Calculated properties

Calculations on Si-H bond breaking by aqueous HF2⁻ etchant on silicon (Si(SiH3)3-H cluster model) (1 further explicit water, etchant at 1 mol/L, associative path) with ωB97M-V/SMD//B3LYP-D4 (remark: this method missed its lab check; the change with temperature is unreliable; rough, as its top isn't a saddle; with so few waters the barrier may be far off) yield a ΔG‡ at 80 °C (maximum rise in G from the reactants or any prior minimum) of 96.9 kJ/mol and a log10 of the pseudo-first-order Eyring rate constant per bond in s⁻¹ at 80 °C and 1 mol/L etchant of -1.5.
With ωB97M-V/SMD//B3LYP-D4, we obtain for the Si(OSiH3)2(OH)-OH + 2 HF reaction (aqueous, Si-O cleavage, SiO2 cluster model) (3 further explicit waters, etchant at 1 mol/L, its parts already together, associative path) (remark: this method missed its lab check; the change with temperature is unreliable) a ΔG‡ at 80 °C (maximum rise in G from the reactants or any prior minimum) of 72.5 kJ/mol and a log10 k (Eyring, per bond, k in s⁻¹, 80 °C, 1 M preassociated etchant) of 2.1.
Calculations on the aqueous cleavage of the Si-N bond of SiF3-N(SiH3)2 (a cluster model of silicon nitride) by H2O2 (keeping its O-O bond) (3 further explicit waters, etchant at 1 mol/L, associative path) with ωB97M-V/SMD//B3LYP-D4 (remark: this method missed its lab check; the change with temperature is unreliable; ωB97M-V's Si-N barriers are far below those from measured etch rates) yield a ΔG‡ at 80 °C (maximum rise in G from the reactants or any prior minimum) of 60.4 kJ/mol and a log10 of the pseudo-first-order Eyring rate constant per bond in s⁻¹ at 80 °C and 1 mol/L etchant of 3.9.
With ωB97M-V/SMD//B3LYP-D4, we obtain for the aqueous oxidation of the Si-Si bond of SiF2-Si on an edge of a ten-atom cage cut from silicon and capped with H, as on a (100) face (a cluster model of silicon) by peracetic acid with HF (3 further explicit waters, etchant at 1 mol/L, its parts already together, multistep oxidation) (remark: this method missed its lab check; the change with temperature is unreliable) a ΔG‡ at 80 °C (maximum rise in G from the reactants or any prior minimum) of 69.6 kJ/mol and a log10 k (Eyring, per bond, k in s⁻¹, 80 °C, 1 M preassociated etchant) of 2.6.
With ωB97M-V/SMD//B3LYP-D4, we obtain for the H3PO4-assisted reaction of H2O with Si(SiH3)F2-H (Si cluster model) that breaks the Si–H bond in aqueous solution (3 further explicit waters, etchant at 1 mol/L, associative path) (remark: this method missed its lab check; the change with temperature is unreliable) a ΔG‡ at 80 °C (maximum rise in G from the reactants or any prior minimum) of 82.1 kJ/mol, a log10 of the pseudo-first-order Eyring rate constant per bond in s⁻¹ at 80 °C and 1 mol/L etchant of 0.7, a ΔG‡ at 160 °C (maximum rise in G from the reactants or any prior minimum) of 96.9 kJ/mol and a log10 of the pseudo-first-order Eyring rate constant per bond in s⁻¹ at 160 °C and 1 mol/L etchant of 1.3.
Calculations on the aqueous cleavage of the Si-Si bond of SiH2(SiH3)-SiH3 (a cluster model of silicon) by water (4 further explicit waters, in pure water, direct path with no adduct) with ωB97M-V/SMD//B3LYP-D4 (remark: this method missed its lab check; the change with temperature is unreliable) yield a ΔG‡ at 80 °C (maximum rise in G from the reactants or any prior minimum) of 137.4 kJ/mol, a log10(k_Eyring/s⁻¹) per bond at 80 °C in pure water of -7.4, a ΔG‡ at 160 °C (maximum rise in G from the reactants or any prior minimum) of 151.1 kJ/mol and a log10(k_Eyring/s⁻¹) per bond at 160 °C in pure water of -5.3.
With ωB97M-V/SMD//B3LYP-D4, we obtain for the attack of water on SiF3-OAl(OH)2(H2O) (a cluster representing aluminum silicate) that breaks the Si–O bond in aqueous solution (3 further explicit waters, in pure water, associative path) (remark: this method missed its lab check; the change with temperature is unreliable; the metal has fewer neighbors than in many solids, so may react far more easily than its film; the metal may hold too few waters; forms with a further bridge, which can be much lower, were left out) a ΔG‡ at 80 °C (maximum rise in G from the reactants or any prior minimum) of 42.2 kJ/mol, a log10(k_Eyring/s⁻¹) per bond at 80 °C in pure water of 6.6, a ΔG‡ at 160 °C (maximum rise in G from the reactants or any prior minimum) of 52.1 kJ/mol and a log10(k_Eyring/s⁻¹) per bond at 160 °C in pure water of 6.7.
Calculations on the aqueous cleavage of the Si-Si bond of SiF3-SiH2BH3⁻ (a cluster model of boron-doped silicon) by OH⁻ (3 further explicit waters, etchant at 1 mol/L, associative path) with ωB97M-V/SMD//B3LYP-D4 (remark: this method missed its lab check; the change with temperature is unreliable; continuum solvation is poor at so high a charge) yield a ΔG‡ at 80 °C (maximum rise in G from the reactants or any prior minimum) of 124.8 kJ/mol and a log10 of the pseudo-first-order Eyring rate constant per bond in s⁻¹ at 80 °C and 1 mol/L etchant of -5.6.
Calculations on Si–N bond cleavage by aqueous H2PO4⁻ in the silicon nitride cluster model SiH(OH)2-NHSiH3 (3 further explicit waters, etchant at 1 mol/L, associative path) with ωB97M-V/SMD//B3LYP-D4 (remark: this method missed its lab check; the change with temperature is unreliable; ωB97M-V's Si-N barriers are far below those from measured etch rates) yield a ΔG‡ at 80 °C (maximum rise in G from the reactants or any prior minimum) of 69.5 kJ/mol, a log10 of the pseudo-first-order Eyring rate constant per bond in s⁻¹ at 80 °C and 1 mol/L etchant of 2.6, a ΔG‡ at 160 °C (maximum rise in G from the reactants or any prior minimum) of 86.4 kJ/mol and a log10 of the pseudo-first-order Eyring rate constant per bond in s⁻¹ at 160 °C and 1 mol/L etchant of 2.5.
With ωB97M-V/SMD//B3LYP-D4, we obtain for reaction of In(OH)2(H2O)-OZn(OH)(H2O)2 with HF in water breaking the In-O bond (cluster model of an In, Ga, Zn or Sn oxide such as IGZO or ITO) (3 further explicit waters, etchant at 1 mol/L, a path on which the metal first binds the new group) (remark: this method missed its lab check; the change with temperature is unreliable; the metal has fewer neighbors than in many solids, so may react far more easily than its film; the metal may hold too few waters; ωB97M-V's barriers on metals are below measured ones; forms with a further bridge, which can be much lower, were left out) a ΔG‡ at 80 °C (maximum rise in G from the reactants or any prior minimum) of 35.2 kJ/mol and a log10 of the pseudo-first-order Eyring rate constant per bond in s⁻¹ at 80 °C and 1 mol/L etchant of 7.7.
Calculations on the aqueous cleavage of the Si-N bond of Si(OH)3-NHSiH3 (a cluster model of silicon nitride) by acid hydrolysis with H3O⁺ (4 further explicit waters, etchant at 1 mol/L, associative path) with ωB97M-V/SMD//B3LYP-D4 (remark: this method missed its lab check; the change with temperature is unreliable; ωB97M-V's Si-N barriers are far below those from measured etch rates) yield a ΔG‡ at 80 °C (maximum rise in G from the reactants or any prior minimum) of 45.5 kJ/mol, a log10 of the pseudo-first-order Eyring rate constant per bond in s⁻¹ at 80 °C and 1 mol/L etchant of 6.1, a ΔG‡ at 160 °C (maximum rise in G from the reactants or any prior minimum) of 63.0 kJ/mol and a log10 of the pseudo-first-order Eyring rate constant per bond in s⁻¹ at 160 °C and 1 mol/L etchant of 5.4.
Calculations on the aqueous cleavage of the Si-N bond of Si(OPO(OH)2)(OH)2-NHSiH3 (a cluster model of nitride in phosphoric acid) by H3PO4 with H3O⁺ (3 further explicit waters, etchant at 1 mol/L, its parts already together, associative path) with ωB97M-V/SMD//B3LYP-D4 (remark: this method missed its lab check; the change with temperature is unreliable; ωB97M-V's Si-N barriers are far below those from measured etch rates) yield a ΔG‡ at 80 °C (maximum rise in G from the reactants or any prior minimum) of 28.6 kJ/mol, a log10 k (Eyring, per bond, k in s⁻¹, 80 °C, 1 M preassociated etchant) of 8.6, a ΔG‡ at 160 °C (maximum rise in G from the reactants or any prior minimum) of 46.3 kJ/mol and a log10 k (Eyring, per bond, k in s⁻¹, 160 °C, 1 M preassociated etchant) of 7.4.